At the PBEsol on HSE06 geometries level, Pt at an interstitial site in α-alumina (charge +1, spin 1/2, about C1 symmetry, nucleus: Pt with 5 O at 2.02 to 2.31 Å and 1 Al at 2.19 Å, part of the defect and with the most spin) (remark: transition-metal guests' couplings missed their lab check; much of the isotropic part may be the PAW potential's error; the orbital term is left out, and may be large) shows a ¹⁹⁵Pt isotropic hyperfine constant of -1551 MHz. According to DFT-HSE06, a Pt dopant on a Ti site in rutile titanium dioxide (space group P4_2/mnm, No. 136) (charge +1, spin 1/2, about C1 symmetry, nucleus: Pt with 6 O at 1.90 to 1.99 Å, part of the defect, 1.9 Å from the atom with the most spin) (remark: transition-metal guests' couplings missed their lab check; much of the isotropic part may be the PAW potential's error; the orbital term is left out, and may be large) has a ¹⁹⁵Pt isotropic hyperfine constant of -532 MHz. According to DD-PBE0 on HSE06 geometries, the Bi–Pt complex (Bi_Si–Pt_Si) in diamond cubic silicon (charge 0, spin 1/2, about Cs symmetry, nucleus: Pt with 3 Si at 2.31 to 2.33 Å and 1 Bi at 2.65 Å, part of the defect and with the most spin) (remark: transition-metal guests' couplings missed their lab check; the ground state is unsure; much of the isotropic part may be the PAW potential's error; the orbital term is left out, and may be large) has a ¹⁹⁵Pt isotropic hyperfine constant of 1716 MHz. At the DFT-HSE06 level, a Pt dopant on an Al site in wurtzite aluminum nitride (space group P6_3mc, No. 186) (charge 0, spin 3/2, about C3v symmetry, nucleus: Pt with 4 N at 2.09 to 2.10 Å, part of the defect and with the most spin) (remark: transition-metal guests' couplings missed their lab check; much of the isotropic part may be the PAW potential's error; the orbital term is left out, and may be large) shows a ¹⁹⁵Pt isotropic hyperfine constant of -941 MHz.